Hf2Zr2NbN5 (I4mm), C substituting for N (next to 4 Hf and 2 Zr), 1 in 25
functional: PBEsol
density of electronic states g(E) within roughly 0.4 eV on either side of the Fermi level: 0.310 states/eV per atom

BPd6Zn2 (#225), (111) slab, 13.7 Å film
functional: HSE06
density of electronic states g(E) within roughly 0.2 eV on either side of the Fermi level: 0.143 states/eV per atom

AuSn4 (#88), (110) slab, 4.4 Å film
functional: PBEsol
remark: doubtful
density of electronic states g(E) within roughly 0.2 eV on either side of the Fermi level: 0.438 states/eV per atom

K2PbHgCl6 (R3), Rb substituting for K (site 2 of 2), 1 in 6
functional: r2SCAN
lattice constant a: 7.560 Å
length of lattice vector c: 18.76 Å
average bond length at the dopant site (6 nearest neighbors): 3.363 Å
ΔV_atom/V_atom: 0.586 %

Ca2PdPt3Zn4 (#115), Au_Zn (site 2 of 3), 1 in 16
functional: SCAN+rVV10
density of electronic states g(E) within roughly 0.4 eV on either side of the Fermi level: 0.293 states/eV per atom

M-O4TaY (#15), (110) slab, 9.5 Å film
functional: PBEsol
E_surf: 1.1 J/m^2

MgRh2W (#123), (110) slab, 10.1 Å film
functional: r2SCAN
average nearest-neighbour interatomic distance: 2.619 Å
film thickness measured between the outermost atomic centers: 8.756 Å
smallest interatomic separation: 2.493 Å

SrCuGe2 (P21/m)
functional: HSE12s
calculated E_gap: 0.0 eV

Sr3Mg2 (P4/mmm), (110) surface, 11.8 Å film
functional: r2SCAN+SOC
vacuum work function: 2.8 eV

As3Nb5P5Ta3 (#8), V_Nb⁰ (next to 4 As and 2 P), 32-atom cell
functional: r2SCAN
mean radial displacement of the defect's first coordination shell (positive outward): -0.039 Å
max. displacement of host atoms: 0.110 Å

GaIn3S2Te2 (#6)
functional: r2SCAN
remark: doubtful: it includes the strain energy of another functional's geometry
enthalpy of formation: -0.5 eV/atom

Rh3Sn (#221), (111) slab, 4.5 Å film
functional: rev-vdW-DF2
remark: doubtful: it includes the strain energy of another functional's geometry
E_surf: 1.7 J/m^2

NbMo5PtAg (Pmm2)
functional: HISS
density of electronic states g(E) within roughly 0.4 eV on either side of the Fermi level: 0.690 states/eV per atom

Mg3Zr3Sc (Cmcm)
functional: r2SCAN
enthalpy of formation: 0.0 eV/atom

H2LiN, 2D sheet
functional: PBEsol
VBM depth below vacuum: 4.4 eV

Pt4S3Se7V (#8), 2D sheet, 2 layers
functional: HSE06+D3(BJ)
largest atomic spin magnetic moment: 1.480 Bohr magnetons

S5Se3Sn3Ti (#1), V_S⁰ (site 5 of 5), 24-atom cell
functional: OFR2
density of electronic states g(E) within roughly 0.4 eV on either side of the Fermi level: 0.142 states/eV per atom

Cd2S3SeZn2 (#3)
functional: DD-RSH-CAM
remark: doubtful: the k-mesh, or the interpolation on it, may be too coarse
calculated largest spacing between adjacent energy levels near the Fermi level: 2.906 eV
calculated energy gap between occupied and unoccupied states: 2.906 eV

La3Pd (#63)
functional: r2SCAN+SOC
enthalpy of formation: -0.4 eV/atom

RhRuTiZn (#99), V_Ti⁰, 32-atom cell, from the pure elements
functional: PBEsol
energy of formation: 4.9 eV

Au (#139)
functional: r2SCAN
density of electronic states g(E) within roughly 0.4 eV on either side of the Fermi level: 0.265 states/eV per atom

AsLa2Sb (#194)
functional: MACE-MPA-0 (machine-learned potential)
lowest zone-center optical phonon frequency (negative if imaginary): 47.57 1/cm

GaIrRuV (#216), (110) slab, 6.4 Å film
functional: PBEsol
E_surf: 2.1 J/m^2

SrCaPb (Pnma), Na substituting for Ca, 25% Na
functional: r2SCAN
calculated largest spacing between adjacent energy levels near the Fermi level: 0.674 eV
calculated energy gap between occupied and unoccupied states: 0.000 eV

YFe2CoC (P4/mmm)
functional: PET-OMat-S (machine-learned potential)
mean atomic volume: 12 A^3/atom

MgPd4Sc2Sn (#166), (11-20) slab, 11.4 Å film
functional: WC
vacuum work function: 3.7 eV

Pd2Sn3Y3 (#189)
functional: MACE-MPA-0 (machine-learned potential)
B_0: 70 GPa

CaCu4In (#216), N_i⁰, 24-atom cell
functional: r2SCAN
density of electronic states g(E) within roughly 0.4 eV on either side of the Fermi level: 0.375 states/eV per atom

Heusler Fe2GaTi, (110) slab, 8.1 Å film
functional: PBEsol+SOC
density of electronic states g(E) within roughly 0.2 eV on either side of the Fermi level: 0.923 states/eV per atom
largest atomic spin magnetic moment: 1.803 Bohr magnetons

Hf2S3Se5Zr2 (#1), As_Se (site 4 of 5), 1 in 10
functional: rVV10
calculated energy gap between occupied and unoccupied states: 0.000 eV

CuSb2Sn (#122), V_Sb⁰, 32-atom cell
functional: HSE06
density of electronic states g(E) within roughly 0.4 eV on either side of the Fermi level: 0.438 states/eV per atom

NiPt3Si3Ti (#35)
functional: r2SCAN
remark: doubtful: the cell and its end members may not have kept one structure
ΔH_mix relative to Ni4TiSi3 (Cmm2) and Pt4TiSi3 (Cmm2): 14.30 meV/atom